DFT results

crystal; space group; system; functional; remark; result
Ti2MoS6; -; freestanding sheet; MACE-MPA-0 (machine-learned potential); -; formation energy per atom -1.04 eV/atom
ScPt7; No. 225; -; LDA; -; formation energy per atom -0.54 eV/atom
KMn2Cl7; Cmmm; -; PBEsol; not the ground state; magnetization M 0.80 μ_B/atom
V3B2; No. 127; (001)-plane biaxial strain: -1.6%; LDA; -; electronic density of states near the Fermi level (within about 0.2 eV) 0.340 states/eV per atom
ZrS2 (zirconium(IV) sulfide); No. 186; (0001) biaxial strain, ε∥ = +1%, ε⊥ = 0; HSE06+D3; doubtful: differences from other cells or methods may come from unequal k-meshes, smearings or other settings; effective mass of electrons 0.77 mₑ
Sr2ScNbO6; No. 87; in the Sr2FeNbO6 lattice; r2SCAN+rVV10; -; calculated energy band gap 3.62 eV
KCdFBrCl; Pm; Pm order with 57% unlike pairs; HSE06; -; calculated energy band gap 4.65 eV
ScHfN; No. 187; -; PET-MAD-S 1.6 (machine-learned potential); -; "polycrystalline shear modulus in the Voigt-Reuss-Hill approximation 96.80 GPa; polycrystalline Young's modulus (Hill) 231.2 GPa; C11 302.4 GPa; C12 68.23 GPa; C13 36.22 GPa; C33 255.7 GPa"
NbPd2; Immm; +2% uniaxial strain along [100]; MGGAC; -; "electronic density of states near the Fermi level (within about 0.2 eV) 0.592 states/eV per atom; ⟨vF⟩ 5.350 10⁵ m/s"
Co3CuO; No. 221; -; LDA; -; magnetization M 0.75 μ_B/atom
KNiGaF6; No. 149; ↑↑↓ spin order; mBEEF; -; "maximum atom-resolved spin moment 1.764 μB; total energy relative to the ferromagnetically initialised calculation -0.182 meV per Ni atom"
Sc4NbP5; No. 71; -; PBEsol; -; formation energy per atom -1.39 eV/atom